Calculated properties

Q: What does r2SCAN meta-GGA give for a neutral Bi-on-Te antisite defect (next to 1 Bi and 5 In) in BiIn3Te4 in I4/mmm (calculated in a cell of 32 atoms)?
A: The mean outward relaxation of the nearest neighbours around the defect is -0.026 Å and the max. displacement of host atoms is 0.121 Å.

Q: What does DFT (PBEsol) give for a Fe substitutional on Co (next to 4 Ge and 4 Si) in Ni2Co2Ge3Si5 in Cm (x_Fe = 16.7%)?
A: The average DOS within approximately ±0.4 eV of the Fermi level is 0.281 states/eV per atom.

Task: estimate the SCAN+rVV10 result for the Sn2Ge3SeTe4 (11-20) surface in R3m (thickness t = 6.5 Å) (remark: doubtful: the cell's symmetry or starting geometry may have kept it from a lower structure).
Answer: electron affinity (EA) 4.4 eV

Task: estimate the PET-MAD-S 1.6 (machine-learned potential) result for the AlInP2 (110) surface in I-42d (thickness t = 4.0 Å).
Answer: γ_surf 0.7 J m-2

Task: estimate the MS0 result for the SnGe5 (001) surface in P21/m (H-terminated 10.1 Å slab) (remark: doubtful: it includes the strain energy of another functional's geometry).
Answer: surface energy referenced to the bulk and molecular H2 0.168 J m-2

Task: estimate the r2SCAN meta-GGA result for a Zr substitutional on Pd (site 1 of 2) in α-Pd3Nb (1/27 substitution).
Answer: energy of substitution 0.6 eV

Task: estimate the r2SCAN meta-GGA result for the CrB2 (11-20) surface in R-3m (thickness t = 4.3 Å) (remark: doubtful: the cells may be in different spin or electronic states, so their differences needn't come from the stated change).
Answer: work function 5.2 eV
When CrB2 (P6/mmm) is measured, the work function is 3.36 eV.

Q: What does DFT (PBEsol) give for the NiCo4Ru (110) surface in Amm2 (thickness t = 5.3 Å)?
A: The work function is 4.7 eV.

Q: What does r2SCAN meta-GGA give for Ga substituting for Sn in Hf4SnC2Bi in P-6m2 (1 in 4)?
A: The lattice parameter a is 3.374 Å, the c is 14.28 Å, the average distance from the impurity site to the 12 nearest atoms is 3.198 Å and the relative change in volume per atom is -0.780 %.

Q: What does r2SCAN meta-GGA give for an I substitutional on Te (site 3 of 4) in Mo2NbSe2Te4 in P3m1 (1/16 substitution) (remark: doubtful: it includes the strain energy of another functional's geometry)?
A: The energy of substitution is 0.6 eV.

Q: What does DFT (PBEsol) give for CuSc2Ge2 in C2/m?
A: The θD from the mean sound velocity is 431.1 K.

Q: What does DD-PBE0 give for a Pb substitutional on Zn in zinc-blende ZnO (x_Pb = 3.7%)?
A: The calculated maximum bandgap in the neighbourhood of the Fermi energy is 2.050 eV and the calculated E_LUMO − E_HOMO is 2.050 eV.
Experiment gives undoped ZnO (zinc blende, F-43m) a band gap of 3.27 eV.

Q: What does HSE06 hybrid DFT give for a neutral missing Hf atom (14-fold site) in IrHf6Sb2 in P31m (calculated in a cell of 27 atoms)?
A: The average DOS within approximately ±0.4 eV of the Fermi level is 0.498 states/eV per atom.

Task: estimate the PET-OMAD-S (machine-learned potential) result for Ag2HgGeS4 in I-4.
Answer: bulk modulus B 62 GPa

Task: estimate the HSE06 hybrid DFT result for VZrO4F in C2/m.
Answer: volume 13 Å^3/atom

Task: estimate the DFT-LDA result for a 2D slab of Cu2Ca3O4Br2 in I4/mmm (1L nanosheet) (remark: doubtful).
Answer: work function 6.1 eV

Q: What does DFT (PBEsol) give for a Co substitutional on Fe in Al3FeRu4 in P4/mmm (1/4 substitution)?
A: The lattice parameter a is 4.171 Å, the c is 5.936 Å, the average distance from the impurity site to the 8 nearest atoms is 2.543 Å and the relative change in volume per atom is -0.273 %.

Q: What does DFT (PBEsol) give for Hf2Zr2PtCu in Pm?
A: The calculated E_gap is 0.0 eV.

Q: What does HSE06 hybrid DFT give for a neutral missing O atom (site 3 of 8) in Zn5Cd2MgO8 in Pm (pure-element reservoirs, 32-atom supercell) (remark: doubtful: it includes the strain energy of another functional's geometry)?
A: The energy of formation is 1.8 eV.

Task: estimate the DFT (PBEsol) result for InPd2Er in Fm-3m.
Answer: average DOS within approximately ±0.2 eV of the Fermi level 2.139 states/eV per atom, mean magnitude of the group velocity on the Fermi surface 1.849 10⁵ m/s, spin polarisation near the Fermi level -76.59 % and maximum local spin moment 2.608 Bohr magnetons

Q: What does r2SCAN meta-GGA give for the Sr2Ca2SbBiO (100) surface in I4mm (thickness t = 7.1 Å)?
A: The work function is 3.3 eV.

Q: What does r2SCAN meta-GGA give for PdNi3FeZr in R3m (remark: doubtful: the cell and its end members may not have kept one structure)?
A: The mixing energy relative to ZrFeNi4 and ZrFePd4 in the F-43m structure is -4.665 meV/atom.

Task: estimate the BEEF-vdW result for In substituting for Ga in Mn2Zn5Ga in Pbam (1 in 4) (remark: doubtful: it includes the strain energy of another functional's geometry).
Answer: energy of substitution 0.8 eV

Q: What does DFT (PBEsol) give for a Cl substitutional on N in epsilon-TaN in P-62m (1/18 substitution)?
A: The average DOS within approximately ±0.4 eV of the Fermi level is 0.229 states/eV per atom.